DFT results

Within r2SCAN+rVV10, I on the S site in B1 PbS is found to have a Bader charge of the I atom in charge state +1 of -0.51 e.